Calculated properties

r2SCAN gives indium gallium aluminum antimonide (In₂GaAl₂Sb₅) (space group Cm) a calculated max. energy gap near EF of 0.755 eV and a calculated highest occupied to lowest unoccupied eigenvalue gap of 0.755 eV.
PBE predicts that nickel monoboride (NiB) (space group Cmcm) has an electronic DOS in a window of about ±0.2 eV centered on the Fermi energy of 0.281 states/eV per atom and a Fermi velocity averaged over the Fermi surface of 4.835 10⁵ m/s.
PBE gives the Pd-Ni compound PdNi₂ (space group P-3m1) an enthalpy of formation of 0.07 eV atom⁻¹.
PBEsol gives a neutral missing N atom (next to 2 In and 4 Sc) in ordered Sc₀.₇₅In₀.₂₅N (space group Cmmm) (32-atom cell, μi = μi(pure element)) a ΔEf of 2.43 eV.
PBE predicts that a neutral missing Nb atom in titanium tantalum niobium carbide (TiTaNbC₃) (space group Cm) (biaxially strained by +0.75% in the (10-10) plane, cell of 24 atoms) has an electronic DOS in a window of about ±0.4 eV centered on the Fermi energy of 0.244 states/eV per atom.
PBE gives a (010) slab of ordered Sn₀.₅Si₀.₅O₂ (space group Cmmm) (film 9.8 angstroms in thickness) an average nearest-neighbor distance of 1.863 angstrom, an extent of the slab's atomic coordinates along the surface normal of 8.839 angstrom and a shortest interatomic distance of 1.737 angstrom.
AM05 predicts that a (010) slab of InGaAsP (space group Pmc2₁) (film 21.5 angstroms in thickness) has a valence band maximum below the vacuum level of 4.72 eV.
HSE06 gives a (110) slab of zinc-blende Si₀.₅Ge₀.₅ (space group F-43m) (H-terminated 15.8 Å slab) an electron affinity of 3.29 eV.
PBEsol gives Sc2GeSiO7 (space group Cm) a bulk modulus B0 of 149 GPa.
PBEsol predicts that Nb2W5 (space group C2/m) has a shortest interatomic distance of 2.741 angstrom.
PBE gives a nanosheet of silicon disulfide (SiS₂) a valence band maximum below the vacuum level of 6.61 eV.
r2SCAN predicts that a nanosheet of NbSeTe (space group P-3m1) (number of layers: 5) (remark: doubtful) has a work function of 5.48 eV.
PBE+D3 gives MgCdZnS2O (space group Cmc21) (remark: doubtful: it includes the strain energy of another functional's geometry) an enthalpy of formation of -1.25 eV atom⁻¹.
PET-OMat-S (machine-learned potential) gives a (110) slab of Li-Pd-Sn compound LiPd₂Sn (space group Fm-3m) (film 6.6 angstroms in thickness) a surface energy σ of 0.83 J/m2.
r2SCAN gives a (11-20)-oriented film of manganese antimonide (MnSb) (approximately 8 Å thick) a magnetic moment of 1.78 μB per atom.
PBE predicts that the (001) surface of Al (space group Fm-3m) (8.0 Å film) has a surface energy σ of 0.99 J/m2. As measured, Al (Fm-3m) has a mean surface energy of 0.98 J/m² (solid-vapor surface).
revPBE gives a (110) slab of Y-Pt-Zn compound YPtZn (space group I4mm) (film 5.0 angstroms in thickness) an electronic DOS in a window of about ±0.2 eV centered on the Fermi energy of 0.703 states/eV per atom.
SevenNet-l3i5 (machine-learned potential) predicts that a neutral B interstitial in rhombohedral antimony (space group R-3m) (32-atom cell, μi = μi(pure element)) has a ΔEf of 2.53 eV.
r2SCAN gives the (11-20) surface of NiCo2Si6 (space group P-3m1) (3.8 Å film) an average nearest-neighbor distance of 2.270 angstrom, an extent of the slab's atomic coordinates along the surface normal of 2.092 angstrom and a shortest interatomic distance of 2.252 angstrom.
PBEsol gives a (010) slab of orthorhombic platinum silicide (film 5.4 angstroms in thickness) an electronic DOS in a window of about ±0.2 eV centered on the Fermi energy of 0.410 states/eV per atom.
PBE gives ordered TiSi₀.₅Ge₀.₅ (space group Pmmm) an electronic DOS in a window of about ±0.4 eV centered on the Fermi energy of 0.632 states/eV per atom.
HSE06@PBE gives Tl substituting for Cs in ordered Cs₀.₅K₀.₅F (space group P4/mmm) (1/8 substitution) a calculated max. energy gap near EF of 5.932 eV and a calculated highest occupied to lowest unoccupied eigenvalue gap of 5.932 eV.
PBEsol gives a (001) slab of rock-salt zirconium carbide (space group Fm-3m) (film 18.7 angstroms in thickness) a work function of 4.13 eV. Experiment gives ZrC (Fm-3m) a work function of 3.8 eV.
PBE predicts that a (110) slab of NbZrCN (space group P4/mmm) (film 6.7 angstroms in thickness) has an electronic DOS in a window of about ±0.2 eV centered on the Fermi energy of 0.418 states/eV per atom.
HSE06@PBE gives a neutral missing O atom in β-beryllium oxide (32-atom simulation cell) a calculated max. energy gap near EF of 5.660 eV and a calculated highest occupied to lowest unoccupied eigenvalue gap of 5.660 eV. In experiments on undoped BeO (P63mc), the band gap is 10.6 eV.
PBEsol predicts that a nanosheet of lead selenide (PbSe) (space group Cmcm) (number of layers: 1) has an electron affinity of 3.24 eV. Experimentally, PbSe (Fm-3m) has an electron affinity of 4.2 eV.
PBEsol gives ordered Ta₀.₅Nb₀.₅C (space group P4/mmm) an electronic DOS in a window of about ±0.2 eV centered on the Fermi energy of 0.335 states/eV per atom, a Fermi velocity averaged over the Fermi surface of 8.669 10⁵ m/s, a shear modulus (VRH average) of 242.8 GPa, a polycrystalline Young's modulus (Hill) of 586.2 GPa, a C11 of 637.9 GPa and a C12 of 249.0 GPa.
AM05 gives a neutral missing Cl atom in cesium scandium silver chloride (Cs₂ScAgCl₆) (space group Fm-3m) (30-atom cell, μi = μi(pure element)) (remark: doubtful: it includes the strain energy of another functional's geometry) a ΔEf of 3.60 eV.
LDA predicts that a (11-20) slab of copper indium scandium oxide (Cu₂InScO₄) (space group P-3m1) (film 6.5 angstroms in thickness) has an electron affinity of 4.24 eV.
LDA predicts that 1T-iridium ditelluride has an electronic DOS in a window of about ±0.2 eV centered on the Fermi energy of 0.576 states/eV per atom and a Fermi velocity averaged over the Fermi surface of 5.989 10⁵ m/s.
PBE gives a neutral missing Al atom (site 1 of 2) in ordered Ga₀.₂Al₀.₈As (space group Imm2) (30-atom simulation cell) a total spin magnetic moment of the cell of 1.097 μ_B and a maximum spin magnetic moment on a single atom of 0.099 μ_B.
LDA gives a nanosheet of niobium molybdenum sulfide (NbMoS₄) (space group Cm) (number of layers: 1) an electronic DOS in a window of about ±0.2 eV centered on the Fermi energy of 0.532 states/eV per atom.